First-principles data

The band of the Si-O stretch of OH bonded to Si (mixed with the bend of OH bonded to Si; motion of the slab's own bonds; 5 modes per cell) at the reacting site before the step O-SiMe3* + MoO2Cl2 → O-MoO2Cl* + SiMe3Cl (earlier: SiMe3(NMe2) binds at O-H and loses NMe2 as HNMe2) on α-cristobalite SiO2(101) surface with 4.9 single silanol groups per nm² (computational cell 1.6 nm² in area) was studied in r2SCAN+rVV10 (remark: not checked against measurements), where its absolute IR intensity A per cell (E-field perpendicular to the surface) equals 430 km/mol.